Formula, Space group, System, Functional, Remark, Result
O vacancy near the interface in Hf₀.₅Zr₀.₅O₂/SiO₂/Si(001), -, "2.3 Å into the amorphous SiO2 from interface 3, the second interface of SiO2 with Hf0.5Zr0.5O2, at a site bonded to 2 Si, Fermi level at the VBM of Si, against O2 molecules", HSE06, one site in one model; not checked against measurements, formation energy (charge 0) 5.64 eV
the gas-phase dissociation Sr(O2CH)2⁻ → Sr(O2CH) + O2CH⁻, -, -, ωB97M-V//ωB97X-D3(BJ), not checked against measurements, dissociation energy at 0 K 2.52 eV
OH-terminated amorphous HfO₂ (6.7 OH nm⁻²), -, "reaction O-H* + Hf(OtBu)4 → O-Hf(OtBu)3* + tBuOH (Hf(OtBu)4 = tetrakis(tert-butoxo)hafnium) at a full inhibitor layer of (dimethylamino)trimethylsilane (bound by SiMe3(NMe2) + H* → SiC3H9* + C2H7N; 2.5 per nm²), 1.19 nm² periodic slab model", r²SCAN+rVV10, "not checked against measurements; a surface atom is drawn up, over an unknown barrier; one patch of a glass that a learned potential made", reaction energy (from the separated reactants to the adsorbed products) 0.14 eV; reaction energy (from the separated reactants to the separated products) 0.69 eV
single In atom on freestanding pristine monolayer 1T-ZrS₂, -, -, r²SCAN+rVV10, not checked against measurements; may not be converged, barrier to pass through the sheet from where it lands 5.21 eV
"gas-phase dissociative attachment (e + SiF(NH₃) → F + Si(NH₃)⁻, anion made up of weakly associated fragments)", -, -, PBE0-D3(BJ)//ωB97X-D3(BJ), not checked against measurements, thermochemical threshold energy at 0 K 5.14 eV
SiFN(CH₃)₂* dissociation to SiN(CH₃)₂* + F* on the CoSi(100) surface exposing both Co and Si, -, -, r²SCAN+rVV10//rev-vdW-DF2, the same calculation in rev-vdW-DF2 missed its lab check; the slab's lower magnetic state isn't used, activation barrier from the adsorbed reactant 0.85 eV
B4 Fe1 Sc1, Pbam, "at the r2SCAN equilibrium geometry, lattice constants ordered c < a < b", PBEsol + Boltzmann transport with a constant mean free path, the same calculation in r2SCAN missed its lab check, apparent carrier density from the size of the mean Hall coefficient at 295 K 1.87 ×10²² cm⁻³; Hall mobility at 295 K per nm of mean free path 1.57 cm²/(V s)
pristine surface of amorphous InGaZnO₄, -, "Si atom (bonded to N and 3 C) of intact adsorbed SiMe3(NMe2), surface coverage 0.86 nm⁻²", r²SCAN ΔSCF on r²SCAN+rVV10 geometries, "not checked against measurements; one small patch, and a learned potential made the glass", core-level Si 2p3/2 binding-energy shift (relative to Si bonded to N and 3 C in gaseous SiMe3(NMe2)) 0.89 eV; initial-state part of the Si 2p3/2 shift (relative to Si bonded to N and 3 C in gaseous SiMe3(NMe2)) 1.88 eV; final-state (screening) part of the Si 2p3/2 shift (relative to Si bonded to N and 3 C in gaseous SiMe3(NMe2)) -0.99 eV